DFT (PBE) predicts that Zr$_{2}$SrBaO$_{6}$ (space group Amm2) (remark: doubtful: it includes the strain energy of another functional's geometry) has a formation energy of -3.27 eV/atom.
MS2 gives GaBN$_{2}$ (space group R3m) a formation energy of -0.39 eV/atom.
optB88-vdW predicts that Pb$_{2}$Si$_{4}$C$_{3}$Ge$_{3}$ (space group P3m1) (remark: doubtful: it includes the strain energy of another functional's geometry) has a formation energy of 0.53 eV/atom.
r2SCAN meta-GGA predicts that AlLuLa$_{2}$O$_{6}$ (space group R-3) (remark: doubtful: it includes the strain energy of another functional's geometry) has a formation energy of -3.69 eV/atom.